DFT results

1. elementary step IrCl3* → IrCl2* + Cl* on B-covered Ir(111) with 21.3 preadsorbed B atoms per nm², 1.03 nm² of surface per periodic cell: r2SCAN+rVV10//rev-vdW-DF2 (remark: the same calculation in rev-vdW-DF2 missed its lab check on clean surfaces' barriers; the barrier may be too high, as the path starts above the reactants' lowest state; the saddle has no imaginary mode on a rigid slab; the surface itself rearranges; the search may have missed a lower arrangement of the layer; the clean surface's value is doubtful) change in transition-state energy from the clean surface, with both energies relative to the gas -0.88 eV
2. reaction Ru(cymene)(chd)* + O* → Ru(cyclo[CH2CHCHCHCHCH])(cymene)* + OH* on Ru(0001) precovered with 5.0 O per nm², 1.59 nm² cell, chd: 1,3-cyclohexadiene, cymene: p-cymene: optB88-vdW//rev-vdW-DF2 (remark: the same calculation in rev-vdW-DF2 missed its lab check on clean surfaces' barriers; the clean surface's cell may differ in width) change in transition-state energy from the clean surface, with both energies relative to the gas 0.14 eV
3. HCOOH(ads) → HCOO(ads) + H(ads) on Mo(321) at a PhEt precoverage of 1.2 nm⁻², 1.67 nm² cell, PhEt: ethylbenzene: RPBE//rev-vdW-DF2 (remark: the clean surface's cell may differ in width) change in transition-state energy from the clean surface, with both energies relative to the gas -0.34 eV
4. reaction AlH3(N(CH3)3)* → AlH3* + N(CH3)3* on Al-terminated RuAl(100) precovered with 1.9 dmbd per nm², 1.61 nm² cell, dmbd: 2,3-dimethylbutadiene: RPBE//rev-vdW-DF2 (remark: only an estimate, as no saddle converged; the clean surface's cell may differ in width) change in transition-state energy from the clean surface, with both energies relative to the gas 0.26 eV
5. surface Ni(PF$_{3}$)$_{4}$ splitting into Ni(PF$_{3}$)$_{3}$ and PF$_{3}$, all adsorbed, on Ni/Si-terminated NiSi(111) precovered with 2.6 H per nm², 1.54 nm² cell: RPBE//rev-vdW-DF2 (remark: the clean surface was searched harder than the layer) change in transition-state energy from the clean surface, with both energies relative to the gas -0.18 eV
6. reaction Al(C2H5)3* → Al(C2H5)2* + C2H5* on Al-terminated γ-TiAl(110) precovered with 8.8 CH3 per nm², 1.37 nm² cell: r2SCAN+rVV10//rev-vdW-DF2 (remark: the same calculation in rev-vdW-DF2 missed its lab check on clean surfaces' barriers; the layer has a lower arrangement that the search missed; the surface itself rearranges; the search may have missed a lower arrangement of the layer; may include a further rebuilding of the surface; the layer is metastable; the slab's lower magnetic state isn't used; it binds differently on the clean surface) change in transition-state energy from the clean surface, with both energies relative to the gas 1.57 eV
7. reaction Rh(CH2CHCHCH2)(Cp)* → Rh(CH2CHCCH2)(Cp)* + H* on Rh(111) precovered with 12.7 H per nm², 1.57 nm² cell: r2SCAN+rVV10//rev-vdW-DF2 (remark: the same calculation in rev-vdW-DF2 missed its lab check on clean surfaces' barriers; the barrier may be too high, as the path starts above the reactants' lowest state; the slab's lower magnetic state isn't used; it binds differently on the clean surface) change in transition-state energy from the clean surface, with both energies relative to the gas 2.02 eV
8. the reaction AlH3(N(CH3)3)* → AlH2(N(CH3)3)* + H* on Al-terminated θ-CuAl2(001) precovered with 2.2 hfac per nm², 1.83 nm² cell, hfac: hexafluoroacetylacetonate: r2SCAN+rVV10//rev-vdW-DF2 (remark: the same calculation in rev-vdW-DF2 missed its lab check on clean surfaces' barriers; the layer has a lower arrangement that the search missed; counts from the reactant's rearranged layer; the top may be too high, as its layer is in a higher form than the reactant's; the search may have missed a lower arrangement of the layer; the clean surface's cell may differ in width) change in transition-state energy from the clean surface, with both energies relative to the gas -0.50 eV
9. elementary step Co(CH$_{2}$CHCH$_{2}$)(CO)$_{3}$* → Co(CH$_{2}$CHCH)(CO)$_{3}$* + H* on the Si termination of CoSi$_{2}$(111) at 8.1 nm⁻² Cl precoverage, 1.49 nm² cell: rev-vdW-DF2 (remark: this method missed its lab check on clean surfaces' barriers; the barrier may be too high, as the path starts above the reactants' lowest state; the layer rearranges into a higher form than its reference, and a lower one may exist; it binds differently on the clean surface) change in transition-state energy from the clean surface, with both energies relative to the gas 2.17 eV